Simulation summary

Q: What does DSH give for Sr₂GeI₆ (No. 166) (remark: doubtful: the k-mesh, or the interpolation on it, may be too coarse)?
A: The calculated smallest direct gap is 4.289 eV.

Task: estimate the DFT-HSE06 result for BaSnF₆ (barium hexafluorostannate) (No. 166) (+2% uniaxial strain along [11-20]).
Answer: calculated smallest direct gap 7.606 eV, energy relative to the unstrained cell 0.992 meV/atom and uniaxial stress, positive in tension 0.999 GPa

Q: What does PBE0 give for Na₂PbSnCl₆ (No. 146) (-2% uniaxial strain along [0001])?
A: The calculated smallest direct gap is 5.117 eV.

Task: estimate the M08-HX result for Ba₂AuN (No. 160).
Answer: calculated smallest direct gap 3.547 eV